Calculations on monoclinic HfY$_{2}$GeO$_{7}$ [Cm, monoclinic] (under 7.5 GPa) with DFT (r2SCAN) yield a lattice constant a of 25.45 Å, a lattice constant b of 3.556 Å, a lattice constant c of 5.728 Å, a density of 6.952 g/cm³, a mean distance to the nearest neighbour of 1.955 Å and a shortest distance from Ge to its first shell of neighbours of 1.715 Å.